First-principles data

* WRb3F6 in #128: r2SCAN+U average Bader volume of Rb 26.8 Å³, average Bader volume of W 13.9 Å³, average Bader volume of F 17.0 Å³
* NaCo(SO4)F·2H2O in P21/m: r2SCAN+U second-order elastic constant C46 -9.6 GPa
* VNa8As4 in #227: DFT (r2SCAN) number of 3d electrons per vanadium atom in filled states 3.8, occupied V 3d band center relative to the Fermi level -1.99 eV, number of 4s electrons per arsenic atom in filled states 1.7, occupied As 4s band center relative to the Fermi level -10.23 eV, number of 4p electrons per arsenic atom in filled states 4.5, occupied As 4p band center relative to the Fermi level -2.11 eV
* AlZn2Ir5B2 in #127: DFT (r2SCAN) (remark: metallic, and in good metals electrons carry most of the heat) B/G 2.28, longitudinal speed of sound 5.18 km/s, S-wave velocity VS 2.72 km/s, average sound speed v_avg 3.04 km/s, characteristic Debye temperature Θ 390 K, κph,min 1.1 W/m·K
* Mg30NiVO32 in P4/mmm: hybrid DFT (HSE06) magnitude of the largest V magnetic moment within atomic spheres 2.23 μB, magnitude of the largest Ni magnetic moment within atomic spheres 1.71 μB
* WNb2Se2S4 in #8: r2SCAN+rVV10 maximum ρλ over the transport axes 828 ×10⁻¹⁶ Ω m², current spin polarisation P -2 %
* C15H8ClNO2 in #2: hybrid DFT (HSE06) calculated bandgap energy 3.26 eV
* YLaGeCl2 in #156: r2SCAN+rVV10 number of 4s electrons per germanium atom in filled states 1.4, germanium 4s band centre (filled states only, valence band top at zero) -7.34 eV, number of 4p electrons per germanium atom in filled states 3.3, germanium 4p band centre (filled states only, valence band top at zero) -0.97 eV, number of 3p electrons per chlorine atom in filled states 5.4, chlorine 3p band centre (filled states only, valence band top at zero) -4.92 eV
* Pd2LaF8 in #12: DFT (r2SCAN) net magnetic moment μ 0.00 μ_B/atom
* Sc4AgZnAl2 in R-3m: DFT (r2SCAN) imaginary part of the interband dielectric function at 3 eV 12, imaginary part of the interband dielectric function at 5 eV 6.6
* InAuTi4 in #65: DFT (r2SCAN) volume-normalized absorption cross section of a small nanosphere in water (400–700 nm) 14 μm²/μm³, volume-normalized absorption cross section of a small nanosphere in water (700–1350 nm) 4.1 μm²/μm³
* ZnHgP2O7 in #5: DFT (r2SCAN) calculated bandgap energy 2.69 eV
* InCu2LaSi in #129: DFT (r2SCAN) zz component of the La electric-field-gradient tensor in its principal axis system 7.32 ×10²¹ V/m², asymmetry parameter of the electric field gradient at La 0.00, absolute value of the nuclear quadrupole coupling constant of lanthanum 36.5 MHz, highest-frequency La NQR line 7.82 MHz, zz component of the In electric-field-gradient tensor in its principal axis system -8.73 ×10²¹ V/m², asymmetry parameter of the electric field gradient at In 0.00
* ZrYB4 in #71: DFT (r2SCAN) number of 4d electrons per yttrium atom in filled states 2.1, occupied Y 4d band center relative to the Fermi level -3.13 eV, number of 4d electrons per zirconium atom in filled states 2.8, occupied Zr 4d band center relative to the Fermi level -2.48 eV, number of 2p electrons per boron atom in filled states 2.5, occupied B 2p band center relative to the Fermi level -3.42 eV
* BaAu11Ge in C2/m: DFT (r2SCAN) number of 5p electrons per barium atom in filled states 6.0, occupied Ba 5p band center relative to the Fermi level -13.59 eV, number of 5d electrons per gold atom in filled states 9.8, occupied Au 5d band center relative to the Fermi level -4.44 eV, number of 4s electrons per germanium atom in filled states 1.7, occupied Ge 4s band center relative to the Fermi level -9.01 eV
* C10H13AgO2S2 in P-1: r2SCAN+rVV10 volume 10.5 Å³ per atom
* MoRb2O2S2 in #15: r2SCAN+rVV10 absolute value of the nuclear quadrupole coupling constant of molybdenum 1.97 MHz, highest-frequency Mo NQR line 0.521 MHz, zz component of the O electric-field-gradient tensor in its principal axis system -1.76 ×10²¹ V/m², asymmetry parameter of the electric field gradient at O 0.06, absolute value of the nuclear quadrupole coupling constant of oxygen 1.09 MHz, highest-frequency O NQR line 0.326 MHz
* KGa3Br8 in C2/m: r2SCAN + SOC SOC-induced valence-band spin splitting 0.00 meV, VB spin-splitting coefficient α 0.00 eV Å, spin splitting of the conduction band 0.00 meV, spin-splitting strength α in the conduction band 0.00 eV Å
* Ga2VNb in #123: DFT (r2SCAN) closest Ga–Ga contact distance 2.74 Å, distance between the nearest niobium and vanadium atoms 2.74 Å
* InZn6La2 in #164: DFT (r2SCAN) 5d-projected local density of states at the Fermi level per eV per lanthanum atom 1.32, 4f-projected local density of states at the Fermi level per eV per lanthanum atom 0.11, 3d-projected local density of states at the Fermi level per eV per zinc atom 0.009, 5s-projected local density of states at the Fermi level per eV per indium atom 0.038, 5p-projected local density of states at the Fermi level per eV per indium atom 0.32
* NpRb3F7 in #8: DFT (r2SCAN) density-of-states mass of conduction electrons 40 mₑ, electron effective density of states (Nc) at 300 K 6.4e+21 cm^-3, energy difference from the first conduction band to the next with the same spin 0.00 eV, mdh* 45 mₑ, effective density of states for holes at T = 300 K 7.5e+21 cm^-3, E(VB) − E(VB−1) in the spin channel of the valence-band maximum 0.00 eV
* Pt2RhMn in #123: DFT (r2SCAN) imaginary part of the interband dielectric function at 3 eV 17, imaginary part of the interband dielectric function at 5 eV 5.2
* Na2TiS3 in C2/m: r2SCAN shifted to the HSE06 gap long-wavelength index of refraction 2.65, optical permittivity ε_opt 7.00, real part of the complex refractive index at 589 nm 3.25, Δn (long-wavelength limit) 0.273, double refraction for 589 nm light 0.662, lowest photon energy with direct absorption coefficient α_dir ≥ 1 μm⁻¹ 2.31 eV
* Ba2PtCmO6 in #225: DFT (r2SCAN) Pt magnetic moment -0.15 μB, Cm magnetic moment 5.92 μB, O magnetic moment -0.05 μB